compound	case	method	remark	ω_harm [1/cm]
low-cristobalite SiO2(101) (single-silanol coverage: 4.9 nm⁻²)	band of the O-H stretch of OH bonded to Hf (the 3rd highest in wavenumber of 3 such; one mode per cell) at the reacting site after the step O-Hf(NEtMe)(OH)2* + H2O → O-Hf(OH)3* + HNEtMe (earlier: Hf(NEtMe)4 binds at O-H and loses NEtMe as HNEtMe, then H2O replaces the grafted group's NEtMe with OH, releasing HNEtMe (twice)), 1.6 nm² supercell	rev-vdW-DF2	such values missed their lab check in r2SCAN+rVV10; the product may have lower forms	3683